Computed values

DFT-r2SCAN predicts that neutral V_N in InHf29N40 (space group #12) (nitrogen-rich environment) has a formation energy of 0.91 eV. r²SCAN+rVV10 gives neutral V_O in PbSn3O8 (space group #10) (oxygen-rich environment) a formation energy of 2.67 eV. DFT-r2SCAN gives neutral V_O in Sr3La2Co4FeO15 (space group #160) (oxygen-rich environment) a formation energy of 1.44 eV. DFT-r2SCAN gives neutral V_Hf in Sc18Hf4Zn41 (space group #1) (hafnium-rich environment) a formation energy of 0.40 eV. DFT-r2SCAN gives neutral V_O in BaPbSi3O9 (space group #188) (oxygen-rich environment) a formation energy of 4.22 eV. r²SCAN+rVV10 gives a neutral Zn vacancy in Zn5P2Se2 (space group P-4m2) (Zn-rich) a formation energy of 0.53 eV. DFT-r2SCAN gives a neutral N vacancy in Li4Mg2HfZr3N8 (space group R-3m) (N-rich) a formation energy of 4.07 eV. r²SCANh predicts that a neutral Se vacancy in K3LiMo6Se8 (space group P-1) (Se-rich) has a formation energy of 3.66 eV. r²SCAN+rVV10 gives a neutral S vacancy in Sr4Mg2Sb2S3 (space group P-3m1) (S-rich) a formation energy of 5.33 eV. DFT-r2SCAN gives neutral V_Se in Ba4As2Se (space group #9) (selenium-rich environment) a formation energy of 5.02 eV. DFT-r2SCAN gives a neutral O vacancy in Bi6RuO12 (space group P-1) (O-rich) a formation energy of 0.61 eV. DFT-r2SCAN gives neutral V_N in MnHf29N40 (space group #12) (nitrogen-rich environment) a formation energy of 1.43 eV. DFT-r2SCAN predicts that neutral V_Mg in Mg2CoNiIr2 (space group #63) (magnesium-rich environment) has a formation energy of 2.76 eV. DFT-r2SCAN predicts that neutral V_O in Sc8SbO4(AsO4)7 (space group #121) (oxygen-rich environment) has a formation energy of 1.75 eV. DFT-r2SCAN predicts that neutral V_N in MnTiN2 (space group #164) (nitrogen-rich environment) has a formation energy of 0.84 eV. DFT-r2SCAN predicts that a neutral In vacancy in V2In2N (space group R-3m) (In-rich) has a formation energy of 1.38 eV. DFT-r2SCAN gives neutral V_S in SrCuScS3 (space group #63) (sulfur-rich environment) a formation energy of 3.67 eV. HSE06+D3 predicts that a neutral Se vacancy in LuGeSe3 (space group P-31c) (Se-rich) has a formation energy of 2.70 eV. DFT-r2SCAN predicts that neutral V_Zn in Li16Zn8Al16Se37S2 (space group #1) (zinc-rich environment) has a formation energy of -0.02 eV. DFT-r2SCAN gives a neutral S vacancy in Cu2Th3S7 (space group P63) (S-rich) a formation energy of 3.96 eV. DFT-r2SCAN gives neutral V_Si in beta-Si3N4 (silicon-rich environment) a formation energy of 11.56 eV. DFT-r2SCAN gives a neutral O vacancy in MgGaAlO4 (space group P4122) (O-rich) a formation energy of 5.84 eV. DFT-r2SCAN gives neutral V_Ni in W3Ni4Pt2 (space group #12) (nickel-rich environment) a formation energy of 2.00 eV. DFT-r2SCAN gives neutral V_Al in Zr4AlC2 (space group #63) (aluminum-rich environment) a formation energy of 2.17 eV.